Computed values

At the DFT-LDA level, ScAsS4 in P-1 shows an electron band mass of 0.68 m_e.
According to rVV10, 1T-TiS2 in P-3m1 (+2% uniaxial strain along [11-20], other dimensions held) has a theoretical band gap of 0.00 eV. As measured, unstrained TiS2 (1T, P-3m1) has a band gap of 0.17 eV.
According to r2SCAN meta-GGA, rhombohedral ordered Cd0.4Zn0.6S0.2Se0.8 in No. 160 (under biaxial strain of -4.5% in the (11-20) plane, other dimensions fixed) (remark: without LO-TO splitting) has a highest phonon wavenumber at q = 0 (without LO–TO splitting) of 356 cm^-1.
According to r2SCAN+D4, monoclinic Rb4HClBr2 in No. 10 (using the K4HClBr2 cell parameters) has a theoretical band gap of 4.47 eV.
According to MS1, tetragonal ordered In0.2Al0.8Sb0.6As0.4 in No. 119 has an electron band mass of 0.14 m_e.
At the PBEsol+D3(BJ) level, CuC4N2H4Cl2 in C2/m (at 6 GPa) shows a net spin moment of 0.08 μB per atom.
At the MACE-MPA-0 (machine-learned potential) level, orthorhombic BiInCdMg in No. 47 (uniaxial strain ε = -2.4% along [001]) (remark: doubtful: it relaxed to a cell whose proportions differ from the given one's by over 8%) shows an atomic volume of 26.0 Å^3/atom.
According to r2SCAN+D3(BJ), monoclinic VF2Cl2 in No. 13 (remark: without LO-TO splitting) has a highest phonon wavenumber at q = 0 (without LO–TO splitting) of 615 cm^-1.